First-principles data

Ir substituting for Pt in L12 MnPt3 (Pm-3m) (4.17% Ir) was studied in r2SCAN, where its DOS near EF (about ±0.4 eV) equals 0.675 states/eV per atom, its spin polarisation near the Fermi level equals 17.09 % and its largest local magnetic moment (spin contribution) equals 3.989 μ_B.
Sc6Ru5Ag (Immm) was studied in WC (remark: doubtful: it includes the strain energy of another functional's geometry), where its E_form equals -0.55 eV per atom.
The (11-20) surface of Sc2In3N5 (R3m) (3.5 Å film) was studied in PBEsol, where its surface energy per unit area equals 1.36 J m-2.
Within r2SCAN+D3(BJ)-ATM, a neutral arsenic-on-antimony antisite defect in ordered InP0.25As0.25Sb0.5 (I-42m) (32-atom cell, chemical potentials of the pure elements) is found to have a formation energy of -0.38 eV.
The (110) surface of Mn2Zn5 (C2/c) (8.6 Å thin film) was studied in r2SCAN (remark: not the ground state), where its total magnetic moment per atom equals 1.12 μB per atom.
HfAgZn (P4/nmm) was studied in LDA, where its DOS near EF (about ±0.2 eV) equals 0.508 states/eV per atom.
The (11-20) surface of MnCo3 (P-6m2) (3.7 Å thin film) was studied in PBEsol, where its theoretical energy band gap equals 0.00 eV.
A zirconium dopant on a hafnium site in Hf2S (P-3m1) (on 1 of 18 sublattice sites) was studied in r2SCAN, where its substitutional energy equals -0.16 eV.
Within r2SCAN, Lu substituting for Sr in SrMoF6 (P312) (1 in 6) is found to have a lattice parameter a of 5.375 angstrom, a c lattice constant of 5.273 angstrom, a mean dopant–neighbour distance over the 6 closest atoms of 2.141 angstrom and a relative change in mean atomic volume of -2.168 %.
Within r2SCAN+rVV10, an arsenic dopant on a phosphorus site (site 3 of 3) in Ga4Al3P7 (R3) (on 1 of 21 sublattice sites) is found to have a substitutional energy of 0.19 eV.
Within HSE06, a tantalum dopant on a lead site in rocksalt PbTe (on 1 of 16 sublattice sites) (remark: doubtful) is found to have a theoretical maximum bandgap in the neighbourhood of the Fermi energy of 0.925 eV. As measured, undoped PbTe (Fm-3m) has a band gap of 0.29 eV (bulk).
Ga substituting for Pt (site 2 of 3) in Pt3Al (P4/mbm) (1 in 24) was studied in r2SCAN+D3(BJ)-ATM, where its DOS near EF (about ±0.4 eV) equals 0.412 states/eV per atom.
Within PBEsol, Fe4CoAl2 (R-3m) is found to have a DOS near EF (about ±0.4 eV) of 0.957 states/eV per atom, a spin polarisation near the Fermi level of 16.67 % and a largest local magnetic moment (spin contribution) of 2.086 μ_B.
The (001) surface of Co2Ni (I4_1/amd) (15.5 Å thin film) was studied in r2SCAN (remark: doubtful: it includes the strain energy of another functional's geometry), where its surface energy per unit area equals 2.44 J m-2.
The (110) surface of PtSi2 (Pnnm) (12.3 Å thin film) was studied in LDA, where its DOS near EF (about ±0.2 eV) equals 0.294 states/eV per atom.
Within PBEsol, Sr3Pt (P312) is found to have a DOS near EF (about ±0.4 eV) of 0.593 states/eV per atom.